Q: What does r2SCAN give for RbSeO2F in P21/m (+1.6% biaxial strain in the (001) plane)?
A: The mean electron mass is 1.32 m_e.

Task: estimate the PBEsol result for PZO (PbZrO₃) in R-3, no. 148 (+1.5% uniaxial strain along [0001]) (remark: doubtful: it relaxed to a cell whose proportions differ from the given one's by over 8%).
Answer: mean electron mass 0.97 m_e

Experiment gives unstrained Ne (solid, Fm-3m) an electron mass of 0.5 m_e (from Wannier series of CH3I impurity, impurity exciton spectra).
Task: estimate the HSE06+D3 result for Ne in Im-3m (+3% biaxial strain in the (001) plane).
Answer: mean electron mass 0.76 m_e

Task: estimate the MVS result for C28H32ZnO9 in C2.
Answer: mean electron mass 3.11 m_e

Task: estimate the WC result for ZnMgGeO₄ in Cm, no. 8.
Answer: mean electron mass 0.27 m_e

Q: What does r2SCAN give for Al₂YLaO₆ in Imm2, no. 44 (at 9 GPa)?
A: The mean electron mass is 0.72 m_e.

Q: What does r2SCAN give for RbTlSc2S4 in P-6m2?
A: The mean electron mass is 0.83 m_e.

Q: What does PBEsol give for Zn₄BeSe₄Te in R3m, no. 160?
A: The mean electron mass is 0.11 m_e.

Q: What does r2SCAN+D3(BJ) give for C₄H₁₁NO₂Se in Pmn2₁, no. 31?
A: The mean electron mass is 1.00 m_e.

Q: What does PBEsol give for CdAt₂ in I-42d, no. 122?
A: The mean electron mass is 0.15 m_e.

Q: What does HSE06+D3 give for C₁₂H₁₂P₂S₂ in P-1, no. 2 (at 3 GPa)?
A: The mean electron mass is 1.17 m_e.

Q: What does rev-vdW-DF2 give for ordered GeS₀.₇₅Se₀.₂₅ in Pmm2, no. 25?
A: The mean electron mass is 0.25 m_e.

Q: What does rMS-RPBEl give for magnesium orthosilicate (Mg₂SiO₄) in P-3m1, no. 164 (-0.8% biaxial strain in the (0001) plane)?
A: The mean electron mass is 0.41 m_e.

Q: What does rev-vdW-DF2 give for MoS3 in Pnma?
A: The mean electron mass is 1.08 m_e.

Task: estimate the PBEsol result for ordered Zr₀.₅Ti₀.₅O₂ in Pmmm, no. 47 (+2.4% uniaxial strain along [010], other dimensions held) (remark: doubtful).
Answer: mean electron mass 1.01 m_e

Q: What does HSE06 give for B₆P₅As in Cm, no. 8 (remark: doubtful)?
A: The mean electron mass is 0.30 m_e.

Q: What does r2SCAN+D3(BJ) give for C₃₄H₄₄ in P-1, no. 2 (at 1 GPa) (remark: doubtful)?
A: The mean electron mass is 3.57 m_e.

Task: estimate the r2SCAN+D3(BJ) result for PAt₃ in R-3, no. 148 (remark: doubtful).
Answer: mean electron mass 0.49 m_e

Task: estimate the PBEsol result for ordered Na₀.₈Cs₀.₂H in R-3m, no. 166.
Answer: mean electron mass 0.53 m_e

Task: estimate the r2SCAN result for SnSi3O8 in C2 (+1.5% biaxial strain in the (001) plane).
Answer: mean electron mass 0.74 m_e

Q: What does r2SCAN give for PtZrHfS₃Se₃ in Cm, no. 8?
A: The mean electron mass is 0.86 m_e.

Q: What does HSE12s give for BiHfLaO₆ in P312, no. 149?
A: The mean electron mass is 0.60 m_e.

Task: estimate the r2SCAN+rVV10 result for BaSrTl4Se4 in P2/m.
Answer: mean electron mass 0.45 m_e

Task: estimate the PBEsol result for MnB₂GeO₆ in R-3, no. 148 (spins ferromagnetic).
Answer: mean electron mass 0.67 m_e

Task: estimate the r2SCAN result for sodium thiophosphate (Na₃PS₄) in Pmn2₁, no. 31 (on the lattice of Na3PSe4).
Answer: mean electron mass 0.47 m_e

Task: estimate the PBEsol result for TaBaNO₂ in P4/mmm, no. 123 (remark: doubtful: the gap is so narrow that the bands may be inverted).
Answer: mean electron mass 0.34 m_e

Q: What does r2SCAN+D3(BJ) give for skippenite (Bi₂Se₂Te) in R-3m, no. 166 (+2.4% uniaxial strain along [0001])?
A: The mean electron mass is 0.15 m_e.

Q: What does rSCAN give for Al₃InP₃Sb in Pmm2, no. 25 (+2% uniaxial strain along [001])?
A: The mean electron mass is 0.31 m_e.

Task: estimate the MS2 result for CrLiRb₂H₆ in P-3m1, no. 164.
Answer: mean electron mass 1.23 m_e

Q: What does r2SCAN+D3(BJ) give for C₁₁H₁₂FIN₄O₃ in P1, no. 1?
A: The mean electron mass is 1.86 m_e.

Task: estimate the TASK result for ZnMgPbSe₃ in P3m1, no. 156.
Answer: mean electron mass 0.84 m_e

Task: estimate the mBEEF result for Cd₂SiTe₄ in I-42m, no. 121.
Answer: mean electron mass 0.18 m_e